Calculated properties

| compound | symmetry | system | theory | remark | result | measured |
|---|---|---|---|---|---|---|
| Li4TeSeO8 | Amm2 | +3% biaxial strain in the (001) plane | SCAN | - | electron band mass 0.74 mₑ | - |
| Y₂ScAlO₆ | P6̄m2, hexagonal | 3 GPa | PET-OMAD-S (machine-learned potential) | - | average volume per atom 12 Å³ per atom | - |
| WMo₂VS₈ | Pmm2, orthorhombic | - | PBE+D3(BJ) | - | density of states within about 0.4 eV of the Fermi energy 0.243 states/eV per atom | - |
| SiSn | I-4m2 | - | DFT-PBEsol | - | ΔH_f 0.3 eV atom⁻¹ | - |
| AlSbO3 | Pm-3m | - | DFT-PBE | - | ΔH_f -1.9 eV atom⁻¹ | - |
| GeSi₃C₃Sn | P3m1, trigonal | 4 GPa | GFN1-xTB (tight binding) | - | density of states within about 0.4 eV of the Fermi energy 0.121 states/eV per atom | - |
| KAgTe | P4/nmm, tetragonal | +1% [100] uniaxial strain | HSE03 | - | calculated electronic band gap 1.4 eV | - |
| gallia (Ga₂O₃) | R3m, rhombohedral | - | r2SCAN+SOC | - | calculated direct gap E_g,dir 2.702 eV | Ga2O3 (β, C2/m): smallest direct gap = 4.9 eV (ARPES) |
| CsGeClI₂ | P4/mmm, tetragonal | - | rev-vdW-DF2 | - | calculated direct gap E_g,dir 0.432 eV | - |
| ordered In₀.₅Al₀.₅Sb | P4̄m2, tetragonal | -0.5% [100] uniaxial strain | DFT-PBEsol | - | c-axis lattice parameter 6.349 angstrom; ρ 5.037 g/cm^3; mean nearest-neighbour (NN) spacing 2.714 angstrom; minimum distance from Al to its nearest neighbors 2.683 angstrom; longest center-to-vertex distance in the Al coordination polyhedron 2.687 angstrom; average lateral strain 0.138 % | - |
| A15 Mo3Pt | Pm-3n | +2% biaxial strain in the (111) plane | WC | doubtful: the average over energy may be far from the value at the Fermi level itself, and can even change the other way | density of states within about 0.2 eV of the Fermi energy 1.063 states/eV per atom | - |
| HfGe | Fm3̄m, cubic | - | SevenNet-0 (machine-learned potential) | - | average volume per atom 20 Å³ per atom | - |
| Ga₂Cu | P4/mmm, tetragonal | keeping the Al₂Cu lattice | DFT-PBE | - | lowest ω_opt(Γ) (< 0 if imaginary) 37.17 cm-1 | - |
| In₂SSe₂ | P3m1, trigonal | 1.5 GPa | r2SCAN+D4 | - | average volume per atom 24 Å³ per atom | - |
| Cd₂ZnCl₆ | - | two-dimensional crystal, in-plane strain: +3.6%, biaxial | DFT (LDA) | - | mean nearest-neighbour (NN) spacing 2.490 angstrom; geometric thickness (center to center of the outermost atoms) 2.667 angstrom; minimum distance from Cl to its nearest neighbors 2.454 angstrom; longest center-to-vertex distance in the Cl coordination polyhedron 2.614 angstrom | - |
| cubic germanium monotelluride | Fm3̄m, cubic | - | hybrid DFT (HSE06) | doubtful: the step to a band edge, which was taken from another method's bands, may not hold here | calculated electronic band gap 0.5 eV | GeTe (amorphous): optical gap = 0.7 eV (amorphous) |
| As₄P₃Cl₃ | Pc, monoclinic | (001)-plane biaxial strain: +2.25%, cell clamped out of plane | PBE+D3 | - | hole eff. mass (directional harmonic avg.) 1.780 mₑ | - |
| CaZn2Ga2 | P4/nmm | - | PW91 | - | ΔH_f -0.3 eV atom⁻¹ | - |
| ordered In₀.₅Ga₀.₅As | P3m1, trigonal | 6 GPa | DFT-PBE | - | cell length a 4.076 angstrom; c-axis lattice parameter 6.767 angstrom; ρ 5.702 g/cm^3; mean nearest-neighbour (NN) spacing 2.468 angstrom; mean bond length between the As site and its 4 nearest neighbours 2.512 angstrom | - |
| alpha-magnesium dichloride | R3̄m, rhombohedral | - | PBE+D3(BJ) | - | cell length a 3.617 angstrom; c-axis lattice parameter 17.57 angstrom; ρ 2.382 g/cm^3; mean nearest-neighbour (NN) spacing 2.501 angstrom; minimum distance from Cl to its nearest neighbors 2.501 angstrom; longest center-to-vertex distance in the Cl coordination polyhedron 2.501 angstrom | a = 3.632, c = 17.795 Å, density = 2.325 g/cm³ (hexagonal, observed) |
| SnSi₂Ge₃ | I4̄m2, tetragonal | biaxially strained by -0.75% in the (001) plane | DFT (LDA) | - | E_strain 1.087 meV atom⁻¹; average of the two in-plane principal stresses (tension taken as positive) -1.006 GPa | - |
| antifluorite dilithium selenide | - | - | GW (G₀W₀@PBE) | - | calculated direct gap E_g,dir 5.019 eV | - |
| In3Ga2Sb5 | R3m | -1.5% biaxial strain in the (0001) plane | DFT (LDA) | - | calculated electronic band gap 0.0 eV | - |
| HfGeSi₂O₈ | I4̄m2, tetragonal | - | MACE-MPA-0+D3(BJ) (machine-learned potential) | - | average volume per atom 10 Å³ per atom | - |